[r2SCAN] Σ39 (752)[-111] symmetric tilt grain boundary in bcc W: shortest W–W interatomic distance = 2.47 angstrom